- silanol-terminated SiO2 (α-cristobalite, (101) face) with 4.9 single ≡Si–OH sites per nm², C atom (in C8H13HfO; bonded to 3 C and Hf) of the adsorbed product of the step O-H* + Hf(MeCp)2Me(OMe) → O-Hf(MeCp)Me(OMe)* + MeCpH, surface coverage 0.61 nm⁻²: HSE06 ΔSCF on r2SCAN+rVV10 geometries (remark: its lab check passed, but had no case like this; the product may have lower forms) core-level C 1s binding energy (from the vacuum level of the adsorbate-free surface, calibrated to one measured line) 290.47 eV
- clean (111) surface of rhodium, C atom (bonded to 2 H and 2 C) of intact adsorbed EtCOOH, surface coverage 1.01 nm⁻²: r2SCAN ΔSCF on r2SCAN+rVV10 geometries (remark: its lab check passed, but had no case like this; the hole is probably overscreened in this small cell; a charge-transfer final state, so the main line may lie higher) core-level C 1s binding energy (from the Fermi level, calibrated to one measured line) 285.88 eV
- O-precovered Ru(0001) (0.25 ML, hcp sites, 2×2), C atom (in CH3; bonded to 3 H, and to Ru of the surface) of the adsorbed product of the step Pt(MeCp)Me3 → Pt(MeCp)Me2* + Me*, surface coverage 0.99 nm⁻²: RPBE ΔSCF on r2SCAN+rVV10 geometries (remark: its lab check passed, but had no case like this; the product may have lower forms) core-level C 1s binding energy (from the Fermi level, calibrated to one measured line) 282.66 eV
- bare Mo(110), C atom (bonded to 3 H and C) of intact adsorbed butanal, coverage 0.89 per nm²: RPBE ΔSCF on r2SCAN+rVV10 geometries (remark: its lab check passed, but had no case like this; the hole is probably overscreened in this small cell) core-level C 1s binding energy (from the Fermi level, calibrated to one measured line) 285.15 eV
- bare Si(100), with buckled dimers (p(2×2)), C atom (bonded to H, O and 2 C) of intact adsorbed iPrOH, coverage 0.85 per nm²: r2SCAN ΔSCF on r2SCAN+rVV10 geometries (remark: less sure, as electrons probably drifted into a level that the hole pulls down) core-level C 1s binding energy (from the vacuum level of the adsorbate-free surface, calibrated to one measured line) 292.40 eV
- clean (110) surface of tungsten, C atom (bonded to 2 H, C and Ru, and to 2 W of the surface) of intact adsorbed (2,4-dimethylpentadienyl)(ethylcyclopentadienyl)ruthenium, surface coverage 0.88 nm⁻²: RPBE ΔSCF on r2SCAN+rVV10 geometries (remark: its lab check passed, but had no case like this; partly dissociated, with a bond stretched by over 18%) core-level C 1s binding energy (from the Fermi level, calibrated to one measured line) 284.64 eV
- bare RuAl(110), C atom (in C10H9Co2O4; bonded to 2 C and 2 Co) of reacted dicobalt hexacarbonyl tert-butylacetylene (split into C10H9Co2O4 (on Al and Ru), 2 × CO (on Ru) and H (on Ru)), coverage 1.00 per nm²: PBEsol ΔSCF on r2SCAN+rVV10 geometries (remark: its lab check passed, but had no case like this; other products may be lower) core-level C 1s binding energy (from the Fermi level, calibrated to one measured line) 283.70 eV
- bare Ir(111), C atom (in C6H18HfN3; bonded to 3 H and N; C-N 1.45 Å) of the adsorbed product of the step Hf(NMe2)4 → Hf(NMe2)3* + NMe2*, coverage 0.98 per nm²: r2SCAN ΔSCF on r2SCAN+rVV10 geometries (remark: its lab check passed, but had no case like this; the product may have lower forms; the hole is probably overscreened in this small cell) core-level C 1s binding energy (from the Fermi level, calibrated to one measured line) 285.64 eV